First-principles data

We ran harmonic transition-state theory on r2SCAN+rVV10//rev-vdW-DF2 on the reaction SiH2CH3* → CH3* + SiH2* on Pt(111) (remark: the same calculation in rev-vdW-DF2 missed its lab check on barriers; the path may rise further; only an estimate, as no saddle converged; further bonds break past the saddle) and found that its log10 of the forward rate constant in s⁻¹ (200 °C) is 11.8, its log10 of the forward rate constant in s⁻¹ (300 °C) is 11.8, its log10 of the forward rate constant in s⁻¹ (400 °C) is 11.8 and its log10 of the backward rate constant in s⁻¹ (300 °C, per site at unit coverages) is 6.0.
We ran HSE06-D3(BJ)//r2SCAN+rVV10 with a ωB97M-V cluster correction on the etch step (*N)SiF3 + HF(g) → *NH + SiF4(g) (HF breaking the last Si-N back bond; once the site has reacted with 2 HF; the site also has a dative bond to *NH2) on (10-10) surface of β-Si3N4 terminated by NH2 (4.5 nm⁻²) and NH (4.5 nm⁻²) (1.32 nm² slab model) (remark: not checked against measurements) and found that its adsorption energy before reaction (negative if bound) is -0.77 eV, its reaction energy (from the separated reactants to the separated products) is -0.31 eV, its reaction energy (from the separated reactants to the adsorbed products, before desorption) is -1.38 eV and its desorption energy of the gaseous product is 1.07 eV.
We ran r2SCAN+rVV10//rev-vdW-DF2 on Hf(CH3)(ads) on HfSi(210) (Si-term., b < c < a) (remark: the same calculation in rev-vdW-DF2 missed its lab check) and found that its formation energy (against Hf(s), CH4(g) and H2(g)) is 0.99 eV.
We ran HSE06 on r2SCAN geometries on a Zn atom (neighbours O at 1.94, 1.96 and 2.02 Å; nearest metal Zn at 2.54 Å; 2.83 Å from the defect) at an O vacancy holding one H (charge 0; as H on metal; the missing O was bonded to 2 Ga and 1 Zn; nearest metals Ga at 1.9 Å, Ga at 2.1 Å, Zn at 2.5 Å, Zn at 2.8 Å and Zn at 2.8 Å) in amorphous GaZnO_x (Ga/Zn = 1/5) (remark: not checked against measurements; a learned potential made the glass; it may ionize in a larger cell; the isotropic part lacks core polarization; this form is never the stable one in HSE06) and found that its isotropic ⁶⁷Zn hyperfine coupling is 214 MHz, its principal ⁶⁷Zn hyperfine value (smallest in size) is 200 MHz, its principal ⁶⁷Zn hyperfine value (middle in size) is 205 MHz and its principal ⁶⁷Zn hyperfine value (largest in size) is 236 MHz.
When the dissociation of adsorbed AlCl4 into adsorbed AlCl3 and Cl on the Al/Ru-terminated RuAl(110) surface is calculated with harmonic transition-state theory on rev-vdW-DF2 (remark: this method missed its lab check on barriers), the log10 of the forward rate constant in s⁻¹ (200 °C) is 10.2, the log10 of the forward rate constant in s⁻¹ (300 °C) is 10.5, the log10 of the forward rate constant in s⁻¹ (400 °C) is 10.8 and the log10 of the backward rate constant in s⁻¹ (300 °C, per site at unit coverages) is 5.5.
When the etch step *AsH + HF(g) → F (on 1 In) + *AsH-H (HF splitting its H-F bond; once the site has reacted with 1 HF) on uncovered InAs (110) crystal face (1.57 nm² slab model) is calculated with r2SCAN+rVV10 (remark: the product is barely a minimum; charges from the smooth valence density), the total Bader charge of the atoms that came from the gas (with the products adsorbed) is -0.79 e.
We ran LDA on r2SCAN+rVV10 geometries on a Wulff-shaped particle of rock salt (Fm-3m) ZnO (with H2O at Δμ = -1.5 eV (relative to the free molecule, 0 K), neglecting all but bulk and surface energies) (remark: the same calculation in r2SCAN+rVV10 missed its lab check; rough under about 2 nm) and found that its equivalent sphere diameter below which it is more stable than the wurtzite (P63mc) phase (at that phase's density) is 0.73 nm.
When one Mo adatom at the A step of Re(0001), the step with a square microfacet is calculated with RPBE, the energy at the step's foot relative to the terrace is -0.917 eV.
We ran all-electron r2SCAN ΔSCF on r2SCAN+rVV10 geometries on a Si atom (bonded to 3 H and N; one of 2 alike) of gaseous disilazane (isolated gas-phase molecule) and found that its core-level Si 2p3/2 binding-energy shift (relative to Si bonded to 4 H in gaseous SiH4) is -0.08 eV.
We ran HSE06 on interstitial H near the SiO2/Si0.5Ge0.5(001) interface, with the Si0.5Ge0.5 strained to Si (on the a-SiO2 side, 0.4 Å from interface 2, bonds to Si: 1 at charge +1, 1 at charge -1) (remark: one site in one model; its rebonding leaves an atom further out short of a bond) and found that its net spin moment (charge state 0) is 1 μB, its length of the H atom's shortest bond, to Si (charge state 0) is 1.499 Å, its intrinsic atomic orbital (IAO) charge of the H atom (charge state 0) is -0.12 e and its largest Hirshfeld spin of one atom, on Ge (charge state 0) is 0.38 μB.
We ran r2SCAN+rVV10 on one N2 molecule in amorphous Y2Si2O7 (at one cell's bottleneck, in a ring of 2 Y, 3 Si and 5 O atoms, centred 1.74 Å from the nearest atom of the undisturbed glass, closest contact N to O 2.35 Å) (remark: a learned potential made the glass; bonds of the glass change; a lower path may be missing) and found that its length of the hop over the barrier is 5.1 Å, its largest net move of an atom of the glass in the hop over the barrier is 0.8 Å, its barrier of that single hop from its shallower side (at coarser settings) is 1.82 eV and its barrier of that single hop from its deeper side (at coarser settings) is 2.68 eV.
When SiH3(NMe2) adsorbed on α-quartz SiO2(0001) with 9.7 F per nm² (0.70 intact molecules per nm²) is calculated with r2SCAN+rVV10, the net Bader charge on the adsorbate is 0.04 e and the vacuum level shift on adsorption is -0.04 eV.
When polar orthorhombic (Pca21) HfO2 with Y on 6.25% of the cation sites and Ta on 6.25% of the cation sites (ε = +2% (biaxial), (001) film, Hf28Y2Ta2O64 SQS supercell, uniform P reversal, oxygen moving across the cation planes via a Pbcm structure) is calculated with r2SCAN+rVV10 (remark: not checked against measurements), the switching barrier is 166.3 meV per formula unit, the energy of the reversed state relative to the start, with the dopants left in place is 0.2 meV per formula unit and the spontaneous polarization (half the charge switched along c) is 71.2 μC/cm².
We ran HSE06 on Mg on Si's site next to Sc on Si's site in 4H-SiC (P63mc) (4H polytype, charge +1, spin 2, on the hexagonal site of Si and the quasi-cubic site of Si, about Cs symmetry, nucleus: C with 3 Si at 1.85 to 1.86 Å and 1 Mg at 2.15 Å, 6.63 Å from the atom with the most spin) (remark: the ground state is unsure) and found that its principal ¹³C hyperfine value (smallest in size) is 0.96 MHz, its principal ¹³C hyperfine value (middle in size) is 1.37 MHz, its principal ¹³C hyperfine value (largest in size) is 30.4 MHz and its core-polarization part of the isotropic ¹³C hyperfine coupling is -11.9 MHz.
We ran LAK on r2SCAN geometries on an O atom (neighbours Zn at 1.95 Å (which has 2 O), Zn at 2.06 Å (4 O), In at 2.23 Å (6 O), In at 2.28 Å (6 O); 3.77 Å from the defect) at an O vacancy holding one H (charge 0; as H on metal; the missing O was bonded to 1 In and 2 Zn; nearest metals Zn at 1.9 Å, In at 2.2 Å, Zn at 2.2 Å, In at 2.8 Å and Zn at 3.1 Å) in amorphous oxide with a metal composition of In:Ga:Zn = 2:1:3 (remark: not checked against measurements; a learned potential made the glass; it may ionize in a larger cell; this form is never the stable one in HSE06) and found that its isotropic ¹⁷O hyperfine coupling is -64.7 MHz, its principal ¹⁷O hyperfine value (smallest in size) is -54.7 MHz, its principal ¹⁷O hyperfine value (middle in size) is -54.9 MHz and its principal ¹⁷O hyperfine value (largest in size) is -84.5 MHz.
When the reaction O-H* + O-Zn(OH)* → (O)2Zn* + H2O (condensation; following O-H* + ZnMe2 → O-ZnMe* + CH4 and then O-ZnMe* + H2O → O-Zn(OH)* + CH4; the grafted Zn is bonded to one O and two OH of the surface) on hydroxylated α-Al2O3 (0001) with a bridging OH density of 15.3 nm⁻² (lateral cell size 1.37 nm²) is calculated with RPBE//r2SCAN+rVV10 (remark: not checked against measurements), the reaction energy (to the separated products) is 1.90 eV, the reaction energy (to the separated products, at the best site found) is 0.99 eV, the reaction energy (to the adsorbed products, before desorption) is 1.10 eV and the desorption energy of the gaseous product is 0.80 eV.
We ran r2SCAN+rVV10 on the etch step *GaBr + HBr(g) → *GaBr-Br + H (on 1 As), where Br is shared with Ga (HBr splitting its H-Br bond; once the site has reacted with 1 HBr) on uncovered GaAs (110) crystal face (1.35 nm² slab model) (remark: charges from the smooth valence density) and found that its total Bader charge of the atoms that came from the gas (with the products adsorbed) is -0.74 e.
When substitutional Mg paired with substitutional O in C (Fd-3m, #227) (charge 0, C1 but nearly Cs symmetry, atom: the defect's O, with 2 C and 1 Mg as neighbours) is calculated with r²SCAN (remark: the ground state's spin is unsure; a nearby empty level may soften the modes too much), the single-atom (Einstein) wavenumber (stiffest axis, with all other atoms held) is 913 cm-1, the single-atom (Einstein) wavenumber (middle axis, with all other atoms held) is 798 cm-1 and the single-atom (Einstein) wavenumber (softest axis, with all other atoms held) is 565 cm-1.
We ran GGA-PBEsol on perovskite-type BaZrO3 with 2 Bi and 1 vacancy, both on the Ba sublattice, per 8 formula units (most stable configuration found, fully relaxed, P4mm symmetry, pseudocubic a ≤ b ≤ c) (remark: the same calculation in r2SCAN+rVV10 missed its lab check; the cell is polar, so this may be a frozen ferroelectric's response) and found that its soft-mode frequency along a is 100 cm-1, its soft-mode frequency along b is 100 cm-1, its soft-mode frequency along c is 224 cm-1, its soft-mode share of the ionic permittivity along a is 0.12, its soft-mode share of the ionic permittivity along b is 0.12 and its soft-mode share of the ionic permittivity along c is 0.28.
We ran r2SCAN-D4//ωB97X-D3(BJ) on the gas-phase reaction RuCp2 + Si(OCH3)(OSiH3)3 → Ru(CH3O)Cp + Si(OSiH3)3(cyclo[CHCHCHCHCH]) (second reactant: a molecular model of a methoxy group; surface modeled: silica) (remark: not checked against measurements; another of the model's groups binds in the highest saddle, which may lie too low; a lower saddle may exist) and found that its transition-state enthalpy at 298 K (relative to the separated reactants, singlet path, step 1 of 2) is 210.4 kJ/mol.
We ran ωB97M-V//ωB97X-D3(BJ) on the gas-phase ion-pair formation e⁻ + Hf(SiH3)(NMe2)3 → Hf(NMe2)3⁺ + SiH3⁻ + e⁻ (remark: not checked against measurements) and found that its thermochemical threshold energy at 0 K is 6.99 eV.
When the reaction Ti(HCl)(NH2)CpCl* → Ti(NH2)CpCl* + HCl* on N/Ti-terminated TiN(100) is calculated with harmonic transition-state theory on rev-vdW-DF2 (remark: this method missed its lab check on barriers; close to its periodic image, so may depend on the cell's size; a reactant or product has no intact minimum), the log10 of the forward rate constant in s⁻¹ (200 °C) is 11.2, the log10 of the forward rate constant in s⁻¹ (300 °C) is 11.6 and the log10 of the forward rate constant in s⁻¹ (400 °C) is 11.8.
We ran r2SCAN+rVV10 on the band of the symmetric Mo-O stretch of O bonded to Hf and Mo (one mode per cell) at the reacting site after the step O-H* + O-MoO2Cl* → (O)2MoO2* + HCl (earlier: MoO2Cl2 binds at O-H and loses Cl as HCl) on hydroxylated monoclinic HfO2(-111), with 2.3 terminal OH and 2.3 bridging OH per nm² (1.3 nm² cell) (remark: such values missed their lab check in r2SCAN+rVV10; other bonds also changed, which the equation doesn't show; the product may have lower forms) and found that its harmonic wavenumber is 838 cm-1 and its harmonic wavenumber with D in place of H is 838 cm-1.
When the reaction Cu(hfac)(cod)(g) + Zn(C2H5)2(g) → Cu(s) + Zn(C2H5)(hfac)(g) + cod(g) + 1/2 C2H4(g) + 1/2 C2H6(g) (cod: 1,5-cyclooctadiene, hfac: hexafluoroacetylacetonate) is calculated with RPBE//rev-vdW-DF2 (remark: this method missed its lab check, putting depositions too far uphill), the electronic reaction energy is -0.88 eV, the reaction free energy with each gas at 1 bar (200 °C) is -1.67 eV, the reaction free energy with each gas at 1 bar (300 °C) is -1.83 eV and the reaction free energy with each gas at 1 bar (400 °C) is -1.98 eV.
When an O atom (bonded to C, and to Ga of the surface) of intact adsorbed HCOOH on In0.5Ga0.5As(110) (clean surface) (0.69 nm⁻² coverage) is calculated with r2SCAN ΔSCF on r2SCAN+rVV10 geometries (remark: not checked against measurements; the alloy is an ordered stand-in), the initial-state part of the O 1s shift (relative to O bonded to C in gaseous HCOOH) is 1.74 eV.
When a Zn atom (bonded to 4 O; 3.20 Å from the defect) at two interstitial H from a split H2 (charge 0; as one H on metal and a hydroxyl; the metals nearest to either H are Zn at 1.7 Å, Zn at 1.8 Å, Ga at 2.3 Å, Zn at 2.5 Å and In at 2.7 Å) in amorphous In-Ga-Zn oxide (In:Ga:Zn = 1:3:6) is calculated with r²SCAN (remark: not checked against measurements; a learned potential made the glass; with the core hole its sign may differ), the initial-state Zn 1s binding-energy shift (relative to its element's mean in the defect-free film) is -0.29 eV and the initial-state Zn 1s binding-energy shift (relative to the same atom without the defect) is -0.06 eV.
When an O atom (bonded to 4 Ga; 2.57 Å from the defect) at interstitial H (charge -1; as H on metal; nearest metals Ga at 1.5 Å, Ga at 2.2 Å, Ga at 2.7 Å, Ga at 2.8 Å and Ga at 2.9 Å) in amorphous form of Ga2O3 is calculated with r²SCAN (remark: not checked against measurements; a learned potential made the glass; usually not the lowest form at this charge; without the cell's charged background, about 0.2 eV higher per unit of positive charge; with the core hole its sign may differ), the initial-state O 1s binding-energy shift (relative to its element's mean in the defect-free film) is 1.41 eV and the initial-state O 1s binding-energy shift (relative to the same atom without the defect) is 0.10 eV.
When layered hexagonal GaN doped with 33.3 cat% Gd, held flat (epitaxially strained to the (0001) plane of the wurtzite phase at -1% biaxial strain, single Ga32Gd16N48 SQS) is calculated with HSE06 on r2SCAN+rVV10 geometries (remark: this method missed its lab check; 4f levels left out), the calculated band gap (counting any defect levels) is 2.36 eV.
We ran HSE06 on Hg on Al's site in wurtzite AlN (P63mc) (charge +1, spin 1, about Cs symmetry, nucleus: Al with 4 N at 1.87 to 1.90 Å, 3.84 Å from the atom with the most spin, mean of 2 alike) and found that its quadrupole coupling eQVzz/h of ²⁷Al is -3.03 MHz, its field-gradient asymmetry η is 0.30, its net spin on the atom (in its Voronoi cell) is 0.004 electrons and its net d spin on the atom (in its PAW sphere) is 0.003 electrons.
When an O atom (bonded to 1 Ga and 2 Zn at 1.82 to 1.95 Å) in amorphous Ga-Zn oxide (Ga:Zn = 1:2) (defect-free, quenched sample 3) is calculated with r²SCAN (remark: such values missed their lab check; a learned potential made the glass), the quadrupole coupling C_Q of ¹⁷O is 5.43 MHz and the field-gradient asymmetry η is 0.42.
When a C dopant on a N site in Al7ScN8 (Cm, #8) (at the 4b lattice site of an ordered alloy, surrounded by 3 aluminum and 1 scandium atoms averaging 1.91 Å from the site) is calculated with HSE06 (remark: a further charge may be stable; a charge may not be stable; the carriers may be the host's own; not checked against measurements), the highest stable charge is 5 e.
We ran r2SCAN ΔSCF on a Ga atom (neighbours O at 1.82, 1.84, 1.89 and 1.91 Å; nearest metal Ga at 2.95 Å) in amorphous InGaO_x (In/Ga = 1/5) (quenched sample no. 5, free of defects) (remark: not checked against measurements; a learned potential made the glass) and found that its core-level Ga 2p binding-energy shift (relative to its element's mean in the defect-free film) is 0.07 eV.